Calculated properties

* O5TaV (#62), holes: r2SCAN with spin–orbit coupling Seebeck coefficient at 600 K (doping 1e+18 per cm³) 750 μV/K, Seebeck coefficient at 600 K (doping 1e+19 per cm³) 551 μV/K, Seebeck coefficient at 600 K (doping 1e+20 per cm³) 353 μV/K, Seebeck coefficient at 600 K (doping 1e+21 per cm³) 154 μV/K
* CoAsO4 (I41md), holes: r2SCAN+U with spin–orbit coupling Seebeck coefficient at 600 K (doping 1e+18 per cm³) 834 μV/K, Seebeck coefficient at 600 K (doping 1e+19 per cm³) 635 μV/K, Seebeck coefficient at 600 K (doping 1e+20 per cm³) 438 μV/K, Seebeck coefficient at 600 K (doping 1e+21 per cm³) 248 μV/K